DFT results

Task: estimate the DFT-PBEsol result for BaBi2Sc2S7 (R32, rhombohedral).
Answer: formation energy -1.08 eV atom⁻¹

Q: What does PBEsol+DMFT give for Ta3Cr2 (I4/mmm, tetragonal) (ε_biax = +1.2% in the (001) plane)?
A: The largest screened d-shell local moment in the paramagnetic phase is 0.335 Bohr magnetons, the maximum equal-time d-shell moment is 1.903 Bohr magnetons and the mass enhancement factor is 1.220.